First-principles data

Interstitial F (1.7 Å into the amorphous HfO2 from the electrode's outer plane; nearest its centre are F at 0.0 Å, Ti at 2.0 Å and Hf at 2.1 Å) in a stack of HfO2 (amorphous) contacted on both sides by TiN(001) was studied in PBEsol on r2SCAN geometries (remark: atoms' shifts narrowly missed their lab check; one small model of the interface; the stack has a lower, rebuilt form; includes a wider rearrangement of the stack; atoms move off their sites), where its defect-induced initial-state Ti 2p CLS of a single atom at 2.0 Å from the centre of the defect equals -0.13 eV, its defect-induced initial-state Hf 4f CLS of a single atom at 2.1 Å from the centre of the defect equals 0.71 eV, its defect-induced initial-state O 1s CLS of a single atom at 2.2 Å from the centre of the defect equals -0.55 eV, its defect-induced initial-state Hf 4f CLS of a single atom at 2.2 Å from the centre of the defect equals 0.98 eV, its defect-induced initial-state N 1s CLS of a single atom at 2.5 Å from the centre of the defect equals -0.15 eV and its defect-induced initial-state O 1s CLS of a single atom at 2.6 Å from the centre of the defect equals 0.02 eV.

the gas-phase protolysis SiH(CH3)3 + CH3C(O)OH → SiH(CH3)2(OC(CH3)(O)) + CH4 was studied in PW6B95-D3(BJ)//ωB97X-D3(BJ), where its ΔH of reaction at 298 K equals -104.3 kJ mol⁻¹.

Within PBEsol on HSE06 geometries, a defect pair of lithium in an interstitial position and a nitrogen dopant on an oxygen site (Li_i–N_O) in ZnO (charge +1, spin 1/2, about Cs symmetry, nucleus: Li with 3 O at 1.92 to 1.94 Å and 6 Zn at 2.38 to 2.48 Å, part of the defect, 2.45 Å from the atom with the most spin) is found to have a contact hyperfine coupling to the lithium-7 nucleus of -1.63 MHz, a ⁷Li dipolar hyperfine coupling T (A∥ = a_iso + 2T) of 1.00 MHz, a CQ(⁷Li) of -0.14 MHz and a Voronoi spin population of the atom of -0.001 electrons.

A Ga atom (bonded to 5 O; 3.39 Å from the defect) at an O vacancy (charge 0; the missing O was bonded to 2 In and 1 Ga; nearest metals Ga at 1.5 Å, In at 1.8 Å, In at 2.3 Å, Ga at 3.4 Å and Ga at 3.4 Å) in amorphous In-Ga mixed oxide with a molar In-to-Ga ratio of 1:2 was studied in r²SCAN (remark: such values missed their lab check; a learned potential made the glass), where its C_Q(⁷¹Ga) equals 22.3 MHz and its ηQ equals 0.60.

Within PBEsol ΔSCF on r2SCAN+rVV10 geometries, a C atom (bonded to H and 2 C, and to Si of the surface) of intact adsorbed Ru(EtCp)2 on bare Si0.5Ge0.5(100), with buckled dimers (p(2×2)) (coverage 0.82 per nm²) (remark: its lab check passed, but had no case like this; one random arrangement of the alloy; partly dissociated, with a bond stretched by over 18%) is found to have a C 1s BE (vs. E_vac of the adsorbate-free surface, one-point calibration to experiment) of 289.36 eV.

the transition state of the gas-phase protolysis Nb(NH2)2Cl3 + NH3 → Nb(NH2)3Cl2 + HCl (singlet path) was studied in ωB97X-D3(BJ), where its distance between the Nb and Cl atoms of the bond being broken equals 3.63 Å, its Mayer bond order of the scissile niobium–chlorine bond equals 0.13, its distance between the H and N atoms of the bond being broken equals 1.44 Å, its Mayer bond order of the scissile hydrogen–nitrogen bond equals 0.28, its forming Nb–N bond length equals 2.08 Å and its MBO of the forming Nb–N bond equals 0.86.

An O atom (bonded to 4 In; 3.42 Å from the defect) at an O vacancy holding one H (charge -1; as H on metal; the missing O was bonded to 3 In; nearest metals In at 1.7 Å, In at 1.9 Å, In at 2.2 Å, In at 3.3 Å and In at 3.7 Å) in amorphous In2O3 was studied in r²SCAN (remark: such values missed their lab check; a learned potential made the glass; the structure isn't a minimum in HSE06; it may ionize in a larger cell; metals trap two of the electrons, and in HSE06 such forms are almost never as stable as charge +1), where its ¹⁷O quadrupole coupling constant (C_Q) equals -1.26 MHz and its ηQ equals 0.47.

A defect pair of a vanadium dopant on a silicon site and a carbon antisite on the silicon site in 4H-SiC (4H polytype, charge -1, spin 1, on the quasi-cubic site of Si and the quasi-cubic site of Si, about C1 symmetry, nucleus: Si with 4 C at 1.83 to 1.90 Å, 3.11 Å from the atom with the most spin) was studied in r2SCAN on HSE06 geometries, where its Voronoi spin population of the atom equals 0.012 electrons.

diffusion of the pair of substitutional Ti and a vacancy on Si sites along the (112)[1-10] symmetric tilt grain boundary in C11b MoSi2 was studied in r²SCAN (remark: not checked against measurements), where its defect segregation energy, E_seg, from the MoSi2 bulk to the boundary (negative for attraction) equals -2.18 eV.

Randomly distributed O interstitials in Ni3Al (No. 221) (defect-to-lattice-site ratio 12.0:100, initial spin moments aligned parallel, no thermal displacements, directional average, majority and minority spin channels as parallel resistors) was studied in LDA + Kubo-Greenwood on PBEsol geometries (remark: not checked against measurements; spin mixing could raise it; any ferromagnetism of this host is weak, and may not be real), where its residual resistivity ρ0 equals 138 uOhm cm and its specific residual resistivity of the defects ρ0/c equals 11 μΩ cm per % of sites.

interstitial O near the interface of amorphous SiO2 on monolayer MoS2 (0.2 Å into the monolayer MoS2 from interface 1, bonded to 1 S at charge 0, bonded to 1 S at charge -2, Fermi level at the VBM of monolayer MoS2, against O2 molecules) was studied in HSE06+D3(BJ) (remark: one site in one model; not checked against measurements), where its E_form(q = 0) equals -0.74 eV.

Within rev-vdW-DF2, CH3CH2I* → CH2CH2I* + H* on Ir(111) precovered with 2.9 CH2CHCH2/nm² (1.03 nm² of surface per periodic cell) (remark: not checked against measurements; the layer rearranges into a higher form than its reference, and a lower one may exist) is found to have a ΔEr (each adsorbed species calculated separately) of 0.03 eV.

the vapor-phase conversion of Co(CH2CHCH2)(CO)3 and SiH(CH3)3 into CoH(CO)3 and Si(CH2CHCH2)(CH3)3 by exchange of ligands was studied in r2SCAN-D4//ωB97X-D3(BJ) (remark: not checked against measurements), where its ΔH of reaction at 298 K equals 89.3 kJ mol⁻¹.

Within detailed balance with unit sticking on optB88-vdW//rev-vdW-DF2, Zn(C2H5)2 adsorbed on W(110) (remark: the same calculation in rev-vdW-DF2 missed its lab check on binding energies; some starts fell apart, so it may be short-lived) is found to have a log10(kd/s⁻¹) for desorption at 200 °C of -1.7, a log10(kd/s⁻¹) for desorption at 300 °C of 1.5 and a log10(kd/s⁻¹) for desorption at 400 °C of 3.8.

a single H atom inserted into amorphous Ta50Si20N30 (avg. across cells) was studied in r²SCAN (remark: not checked against measurements; a learned potential made the glass), where its ZPE correction to the solution energy at the lowest-energy site, relative to gaseous H2 equals 0.09 eV, its quantum zero-point correction to the permeation activation energy from molecular H2 gas equals 0.01 eV and its ΔE_ZPE for the activation energy of diffusion equals -0.08 eV.

an O vacancy holding one H in amorphous In-Sn-Zn oxide (In:Sn:Zn = 4:1:1) (mean over sites, Fermi level at the conduction band minimum, against ½O2 and ½H2) was studied in r²SCAN (remark: a learned potential made the glass; not checked against measurements), where its E_form, charge state +1 equals 2.55 eV.

Within RPBE//r2SCAN+rVV10, the reaction Co(OCH3)* + Cl* + CH3OH(g) → Co(OCH3)2* + HCl(g) at the added Co atom (originally bonded to 4 Cl) on CoCl2(10-14) + 1 CoCl2 unit (simulation cell with a 1.49 nm² cross-section parallel to the surface) (remark: not checked against measurements; its electronic state is in doubt) is found to have a ΔE_rxn for the ligand-uptake step of 0.54 eV.

Within r²SCAN, an O atom (bonded to 1 In and 2 Ga; 3.51 Å from the defect) at interstitial H (charge +1; as a hydroxyl; nearest metals Ga at 2.3 Å, Ga at 2.6 Å, Ga at 2.8 Å, Ga at 2.8 Å and Ga at 2.8 Å) in amorphous In-Ga mixed oxide with a molar In-to-Ga ratio of 1:5 (remark: not checked against measurements; a learned potential made the glass; without the cell's charged background, about 0.2 eV higher per unit of positive charge; with the core hole its sign may differ) is found to have an initial-state chemical shift of the O 1s binding energy from its mean in the defect-free film of 0.54 eV and a change in the atom's initial-state O 1s binding energy on introducing the defect of 0.53 eV.

Within r²SCAN, InAlP2 (P-4m2) with Cd on 3.12% of the In sites (3.4×10²⁰ cm⁻³) (ordered alloy, periodic array of neutral dopants, at the undoped r2SCAN lattice, no spin-orbit coupling) (remark: not checked against measurements; the mass is rough, as the band is strongly mixed) is found to have a doped-to-undoped band velocity ratio at the Fermi surface, corrected for supercell band folding of 0.95.

Within rev-vdW-DF2, solid Mn(C5H5)(C3F4)(CO)2 (C3F4 has SMILES FC(F)=C=C(F)F) (molecular solid, P-1, 2 f.u. per primitive cell) is found to have an average manganese–carbon bond length of 2.036 Å, a shortest intermolecular F···H distance of 2.41 Å, a shortest intermolecular O···H distance of 2.45 Å, a shortest intermolecular O···C distance of 3.14 Å and a shortest intermolecular Mn···F distance of 4.17 Å.

Within r2SCAN+rVV10//rev-vdW-DF2, the reaction Rh(hfac)(CO)2(g) + 3/8 Al(CH3)3(g) → Rh(s) + 3/8 Al(hfac)(CH3)2(g) + 1/2 Hhfac(g) + 3/8 CH2CF2(g) + 9/4 CO(g) (Hhfac: hexafluoroacetylacetone (enol), hfac: hexafluoroacetylacetonate) (remark: this method missed its lab check, putting depositions too far uphill) is found to have an electronic energy of reaction of 1.21 eV, a ΔG_rxn (200 °C, each gas at 1 bar) of -0.40 eV, a ΔG_rxn (300 °C, each gas at 1 bar) of -0.71 eV and a ΔG_rxn (400 °C, each gas at 1 bar) of -1.02 eV.

Mo on Al's site in InAl3P4 (P-43m) (an ordered alloy) was studied in HSE06, where its minimum Mo–P interatomic distance in charge state +1 equals 2.38 Å, its molybdenum displacement from the lattice site in the +1 charge state equals 0.01 Å, its minimum Mo–P interatomic distance in charge state 0 equals 2.42 Å, its molybdenum displacement from the lattice site in the 0 charge state equals 0.01 Å, its minimum Mo–P interatomic distance in charge state -1 equals 2.46 Å and its molybdenum displacement from the lattice site in the -1 charge state equals 0.01 Å.

Within r2SCAN+rVV10, yttrium-doped wurtzite AlN (33.3% of cation sites) ((0001)-oriented film at -1% epitaxial strain, biaxial, one Al32Y16N48 special quasirandom structure, uniform switching through the hexagonal layered (h-BN-type) phase) (remark: not checked against measurements) is found to have a ΔEsw (switching barrier) of 387.5 meV per formula unit and an end-point energy difference of the switching path (final minus initial) at fixed dopant arrangement of 1.8 meV per formula unit.

Within CCSD(T)//ωB97X-D3(BJ), the gas-phase dissociative electron attachment e⁻ + Se(NH2)(OtBu) → Se(OtBu) + NH2⁻ (remark: not checked against measurements) is found to have a thermodynamic threshold (T = 0 K) of 1.84 eV.